Within r2SCAN meta-GGA, nickel monosilicide (space group Pnma, no. 62) (MnP prototype, b < a < c setting, pure shear stress on (010) along [001], other strains free to relax) is found to have an initial shear modulus of 121 GPa.
Within r2SCAN+rVV10 on r2SCAN geometries, an excess Ru atom in non-crystalline HfSiO4 (Fermi energy at midgap) (remark: not checked against measurements; a learned potential made the glass) is found to have a charge state with the lowest formation energy of 2 e.
Within ωB97M-V/SMD//B3LYP-D4, the aqueous oxidation of the Si-Ge bond of SiH(GeH3)F-GeH3 (a cluster model of SiGe) by peracetic acid (3 further explicit waters, etchant at 1 mol/L, multistep oxidation) (remark: this method missed its lab check) is found to have an E_elec(RC) rel. to isolated reactants of -31.7 kJ mol⁻¹, an electronic energy ΔE of transition state 1 (hydrogen transfer and Si–O bond formation) referenced to the free reactants of -12.5 kJ mol⁻¹, an electronic energy ΔE of the addition intermediate referenced to the free reactants of -14.5 kJ mol⁻¹, an electronic energy of the second transition state relative to the separated reactants (Ge-O forms, Si-Ge breaks, O-O breaks and 2 H transfers) of 20.2 kJ/mol and an electronic energy of the post-reaction complex with respect to the separated reactants of -505.9 kJ mol⁻¹.
The step along [010] on the (100) surface of Cu (space group Fm-3m) (unreconstructed, one layer high, from the vicinal (501) surface with terraces 8.9 Å wide) was studied in GGA-PBEsol (remark: such dipoles came out smaller than the few measured ones), where its dipole moment per step-edge period μ_step (positive for a work function decrease) equals 0.109 D.
A Zn atom (bonded to 4 O; 3.91 Å from the defect) at an O vacancy holding one H (charge +1; as H on metal; the missing O was bonded to 1 Ga and 2 Zn; nearest metals Ga at 1.7 Å, Zn at 2.2 Å, Zn at 2.3 Å, Ga at 3.2 Å and Ga at 3.4 Å) in InGaZnO4 in the amorphous state was studied in HSE06 on r2SCAN geometries (remark: such values missed their lab check; a learned potential made the glass), where its zinc-67 quadrupolar coupling C_Q equals 17.0 MHz.
Interstitial Co in wurtzite GaN (space group P63mc) (charge +1, spin 1, about C3v symmetry, nucleus: Ga with 4 N at 1.86 to 2.06 Å and 1 Co at 2.26 Å, 2.26 Å from the atom with the most spin, mean of 3 alike) was studied in PBEsol on HSE06 geometries (remark: the isotropic part lacks core polarization), where its ⁶⁹Ga isotropic hyperfine coupling equals -30.0 MHz and its anisotropic part (A∥ − a_iso)/2 of the ⁶⁹Ga hyperfine interaction equals 1.01 MHz.
initially bare m-HfO2(-111) after substitution of 1.5 O/nm² by 2 F per O removed (lateral cell area of 1.31 nm²) was studied in HSE06//r2SCAN+rVV10, where its ΔE_vac vs. the unmodified surface (referenced to the potential deep in the slab) equals 0.12 eV.
The reaction OH* + aniline → NHPh* + H2O on β-Si3N4(0001) surface terminated with 6.0 OH nm⁻² and 6.0 NH nm⁻² (lateral cell area: 1.50 nm²) was studied in optB88-vdW//r2SCAN+rVV10 (remark: not checked against measurements; the slab has a lower form), where its reaction energy before product desorption, relative to the separated reactants equals 0.24 eV, its reaction energy between isolated reactants and isolated products equals 0.75 eV, its reaction energy between isolated reactants and isolated products, surface annealed equals 0.33 eV and its energy cost of desorbing the volatile by-product equals 0.51 eV.
Experimentally, PtSi (Pnma) has a work function of 5.4 eV (300 K). A (101) slab of platinum monosilicide (space group Pnma, no. 62) (outer planes as cut: Pt/Pt/Pt2/Si at depths of 0.0/0.1/1.6/1.8 Å, axes: 5.7 × 3.6 × 6.0 Å) was studied in optB88-vdW//rev-vdW-DF2 (remark: not checked against measurements), where its work function equals 4.8 eV.
Within r2SCAN molecular dynamics, the recoil ejection of SiH2 from the surface of Si0.5Ge0.5(100)-(2×1):H surface (initially one H per dimer atom) with HCl added at a coverage of 0.8 nm⁻² (single trajectory, recoil energy 6.202 eV, whole SiH2 group kicked along the outward surface normal, 2 Si–Si bonds to the surface, group's Si atom 1.84 Å below the topmost atom, 1.22 nm² cell, 0 K) is found to have a SiH2 displacement along the outward normal at t = 8.61 fs of 0.53 Å, a SiH2 displacement along the outward normal at t = 18.56 fs of 1.06 Å, a SiH2 displacement along the outward normal at t = 29.89 fs of 1.52 Å, a SiH2 displacement along the outward normal at t = 48.21 fs of 2.02 Å, a SiH2 displacement along the outward normal at t = 79.01 fs of 2.53 Å and a SiH2 displacement along the outward normal at t = 114.21 fs of 3.01 Å.
Within ωB97M-V//ωB97X-D3(BJ), gas-phase elimination of atomic fluorine from Si(GeH3)F3⁺ yielding Si(GeH3)F2⁺ (remark: not checked against measurements) is found to have an energy of dissociation at 0 K of 3.69 eV.
Within rev-vdW-DF2, the band of the bend of SiH bonded to three Si (2 modes per cell) at the reacting site after the step SnH4(g) → SnH3* + H* (at the two atoms of one dimer (bare Si and bare Si)) on clean, 2×1-reconstructed (001) face of silicon (lateral cell size 2.4 nm²) (remark: not checked against measurements; the product may have lower forms) is found to have an integrated IR absorption intensity per cell, polarised along the surface normal of 2.0 km/mol.